Calculated properties

We ran r2SCAN meta-GGA on Al4As3CdSbSe (Pm) and found that its formation energy is -0.56 eV per atom.
When Fr2RbNbTe4 (I-42m) is calculated with vdW-DF-cx (remark: doubtful: it includes the strain energy of another functional's geometry), the formation energy is -0.73 eV per atom.
When CrFeMo2Ta2 (C2/m) is calculated with DFT (PBEsol), the formation energy is -0.02 eV per atom.
We ran MS-PBEl on Cd3HgTe4 (Amm2) and found that its formation energy is -0.36 eV per atom.
When CaCuTe3Y (P2_1/m) is calculated with PET-OMAD-S+D3(BJ) (machine-learned potential), the formation energy is -1.15 eV per atom.
When Ga4SeSi2Te (I-4) is calculated with MS-PBEl, the formation energy is -0.14 eV per atom.
We ran PET-OMat-S+D3(BJ) (machine-learned potential) on AuGaTe2 (I-42d) and found that its formation energy is -0.16 eV per atom.
When a two-dimensional (2D) nanosheet of MoS3SeV (Pm) (1 layer) is calculated with r2SCAN+D3(BJ), the formation energy is -0.88 eV per atom.